Calculated properties

According to transition-state theory on r²SCAN+rVV10, the reaction O-H* + Ru(EtCp)2 → O-Ru(EtCp)* + EtCpH (Ru(EtCp)2 = bis(ethylcyclopentadienyl)ruthenium) at a full inhibitor layer of (diethylamino)trimethylsilane (bound by SiMe3(NEt2) + H* → SiC3H9* + C4H11N; 2.8 per nm²), less one molecule per cell, on OH-terminated amorphous SiO2 (4.1 OH nm⁻²) (lateral cell area 1.45 nm², under 10 Pa of gas) (remark: not checked against measurements; one patch of a glass that a learned potential made; the slab has a lower form; with estimated vibrations) has a lg(k_des/s⁻¹) for gaseous product desorption, T = 250 °C of 6.8 and a log10 of the reactive sticking probability at 250 °C of -22.9.